Calculations on wolframite-type TaScO4 (-1.5% uniaxial strain along [100]) with DFT-PBE yield a lattice constant a of 4.760 Å, a lattice constant b of 5.787 Å, a lattice constant c of 5.175 Å, a density of 6.754 g/cm³, a mean distance to the nearest neighbour of 1.967 Å and a shortest distance from Sc to its first shell of neighbours of 2.087 Å.
Calculations on WMoO6 (P4mm) with PW91 yield a lowest optical phonon at the zone centre (negative if imaginary) of -154.9 cm⁻¹.